compound	case	theory	remark	mean bond length of F bound to 1 cation (at the face with the higher vacuum level) [Å]	mean Bader charge of F bound to 1 cation (at the face with the higher vacuum level) [e]	avg. F bond length (F CN = 2, higher-E_vac side) [Å]	⟨q_Bader⟩ of F bound to 2 cations at the higher-E_vac surface [e]	avg. F bond length (F CN = 3, higher-E_vac side) [Å]	⟨q_Bader⟩ of F bound to 3 cations at the higher-E_vac surface [e]
m-Hf0.5Zr0.5O2 (111) slab in vacuum (P21/c, 8 cation layers)	Hf/Zr/Hf/Zr plane sequence, 4 O replaced per side per 49 Å² cell, with 2 F for every O removed	r2SCAN+rVV10	not checked against measurements	1.89	-0.65	2.15	-0.75	2.24	-0.77